DFT results

SrMn2P2 in I4/mmm, No. 139 by r2SCAN with spin–orbit coupling => orbital magnetic moment of manganese with spins along c 0.008 Bohr magnetons, Mn orbital moment for magnetization along the a axis 0.008 Bohr magnetons
Ca2ScIrO6 in C2/m, No. 12 by r²SCAN => magnon stiffness constant D 274 meV Å², micromagnetic exchange constant 1.8 pJ/m